Q: What does DFT (r2SCAN) give for Zn2(TeO3)F2 (Pnma, #62)?
A: The average Bader charge of Zn is 1.46 e, the average Bader charge of Te is 2.40 e, the average Bader charge of O is -1.24 e and the average Bader charge of F is -0.80 e.

Q: What does DFT (r2SCAN) give for Sc2GaBi (Cmcm)?
A: The average Bader charge of Sc is 1.51 e, the average Bader charge of Ga is -1.45 e and the average Bader charge of Bi is -1.57 e.

Q: What does r2SCAN+rVV10 give for NaI (Fm-3m)?
A: The average Bader charge of Na is 0.87 e and the average Bader charge of I is -0.87 e.

Q: What does DFT (r2SCAN) give for Y8C3Se3S (R-3m)?
A: The average Bader charge of Y is 1.70 e, the average Bader charge of C is -2.49 e, the average Bader charge of Se is -1.50 e and the average Bader charge of S is -1.58 e.

Task: estimate the DFT (r2SCAN) result for CaPu2Se4 (I-42d, #122).
Answer: average Bader charge of Ca 1.50 e, average Bader charge of Pu 1.71 e and average Bader charge of Se -1.23 e

Q: What does r2SCAN+rVV10 give for Rb4SnBr6 (R-3c, #167)?
A: The average Bader charge of Rb is 0.85 e, the average Bader charge of Sn is 1.14 e and the average Bader charge of Br is -0.76 e.

Task: estimate the r2SCAN+rVV10 result for C8H4Br6 (P21/c).
Answer: average Bader charge of C -0.01 e, average Bader charge of H 0.08 e and average Bader charge of Br -0.04 e

Task: estimate the DFT (r2SCAN) result for SmPd2Ge (Pnma, #62).
Answer: average Bader charge of Sm 1.62 e, average Bader charge of Pd -0.72 e and average Bader charge of Ge -0.17 e

Q: What does DFT (r2SCAN) give for LaIr2P2 (I4/mmm, #139)?
A: The average Bader charge of La is 1.67 e, the average Bader charge of Ir is -0.60 e and the average Bader charge of P is -0.23 e.

Task: estimate the r2SCAN+rVV10 result for NaTl3Sb2Te6 (C2/m, #12).
Answer: average Bader charge of Na 0.83 e, average Bader charge of Tl 0.44 e, average Bader charge of Sb 0.63 e and average Bader charge of Te -0.57 e

Task: estimate the r2SCAN+rVV10 result for C5H13N3O4S (P-1, #2).
Answer: average Bader charge of C 0.66 e, average Bader charge of H 0.43 e, average Bader charge of O -1.29 e, average Bader charge of N -1.33 e and average Bader charge of S 0.17 e

Task: estimate the r2SCAN+rVV10 result for YSeBr (Pmmn, #59).
Answer: average Bader charge of Y 2.02 e, average Bader charge of Se -1.30 e and average Bader charge of Br -0.71 e